{"compound": "BaCaTi2O6", "space_group": "No. 44", "method": "DFT (PBE)", "directionally averaged hole effective mass (harmonic mean) [m_0]": 1.431}
{"compound": "ScGaO3", "space_group": "No. 155", "method": "r2SCAN+rVV10", "remark": "doubtful", "directionally averaged hole effective mass (harmonic mean) [m_0]": 1.413}